Simulation summary

Q: What does ωB97M-V/SMD//B3LYP-D4 give for the aqueous cleavage of the Ta-O bond of TaO(OH)2-OTaO(OH)2 (a cluster model of Ta2O5) by HO2⁻ (keeping its O-O bond) (3 further explicit waters, etchant at 1 mol/L, a path on which the metal first binds the new group) (remark: this method missed its lab check; no saddle was found, so a constrained structure stands in for it; includes the metal's uptake of water; the metal may hold too few waters; forms with a further bridge, which can be much lower, were left out)?
A: The electronic energy of the fifth transition state (Ta–O bond breaking) relative to the isolated reactants is -176.0 kJ/mol.